Calculated properties

[DFT (r2SCAN)] Be₂N₆Si₃Zn in Cm: high-frequency dielectric constant ε∞ (r2SCAN) = 4.51
[DFT (r2SCAN)] CuGaAlPN4 in I-4: computed band gap = 1.77 eV
[DFT (r2SCAN)] CFNSi₂ in P3m1: E_form = -1.29 eV atom⁻¹
[r2SCAN+U+rVV10] CoF₇Sn in P4₂/mmc: magnetization M = 0.00 μB/atom